PBEsol on HSE06 geometries run on α-quartz silica, Ir_i defect, charge +2, spin 1/2, about C1 symmetry, nucleus: O with 2 Si at 1.68 to 1.70 Å and 1 Ir at 2.19 Å, 2.19 Å from the atom with the most spin finished: ¹⁷O isotropic hyperfine coupling constant = -2.64 MHz, ¹⁷O dipolar hyperfine coupling T (A∥ = a_iso + 2T) = -1.01 MHz, e²qQ/h for ¹⁷O = 6.39 MHz, integrated spin magnetization in the atom's Voronoi volume = 0.005 electrons